ZrTi2O6 (space group Cm), at 10 GPa by DD-RSH-CAM => theoretical Eg^dir 6.033 eV